Computed values

PtAu2Al6 in I4/mmm, no. 139 / DFT-r2SCAN / formation energy -0.7 eV/atom